Computed values

formula; space group; case; theory; remark; Q with thermal equilibrium vacancies (Zr-rich limit) [eV]; Q with thermal equilibrium vacancies (B-rich limit) [eV]
ZrB2; P6/mmm, No. 191; zinc diffusion via vacancies, on Zr's site, paired with a vacancy of Zr, rich limits set by the pure elements or spontaneous vacancies, ignoring other compounds; optB86b-vdW on r2SCAN geometries; "the same calculation in r2SCAN missed its lab check; may not be converged with the cell's size; diffusion in real samples may be far faster"; 9.97; 6.81